crystal  theory  interface distance d_int [Å]
V(110)/polar orthorhombic hafnia-type HfO2(210)  r²SCAN+rVV10  1.38